Crystal & System & Method & Remark & Result \\
\hline
Sb:Hf0.5Zr0.5O2 in the antipolar Pbca phase, 12.5 cation% Sb, with compensating V_O on 3.12% of O sites & unstressed, disorder represented by a single Hf14Zr14Sb4O62 quasirandom cell & r2SCAN+rVV10 & - & average Bader charge of Sb 2.01 e; average Bader charge of Hf 2.73 e; average Bader charge of Zr 2.69 e; average Bader charge of O -1.35 e \\
Sb:ZrO2 in the antipolar Pbca phase, 18.8 cation% Sb, with compensating V_O on 4.69% of O sites & unstressed, disorder represented by a single Zr26Sb6O61 quasirandom cell & r2SCAN+rVV10 & a more distorted form of the stress-free antipolar phase is lower & average Bader charge of Sb 1.99 e; average Bader charge of Zr 2.68 e; average Bader charge of O -1.34 e \\
Sb:ZrO2 in the antipolar Pbca phase, 6.25 cation% Sb, with compensating V_O on 1.56% of O sites & unstressed, disorder represented by a single Zr30Sb2O63 quasirandom cell & r2SCAN+rVV10 & - & average Bader charge of Sb 2.03 e; average Bader charge of Zr 2.69 e; average Bader charge of O -1.34 e \\
monoclinic (P21/c) Hf0.5Zr0.5O2 with Sb on 18.8% of the cation sites and compensating vacancies on 4.69% of the O sites & stress-free, one quasi-random Hf13Zr13Sb6O61 cell & r2SCAN+rVV10 & - & average Bader charge of Sb 1.99 e; average Bader charge of Hf 2.71 e; average Bader charge of Zr 2.69 e; average Bader charge of O -1.35 e \\
polar orthorhombic (Pca21) Hf0.5Zr0.5O2 with Sb on 6.25% of the cation sites and compensating vacancies on 1.56% of the O sites & stress-free, one quasi-random Hf15Zr15Sb2O63 cell & r2SCAN+rVV10 & - & average Bader charge of Sb 2.02 e; average Bader charge of Hf 2.73 e; average Bader charge of Zr 2.69 e; average Bader charge of O -1.35 e \\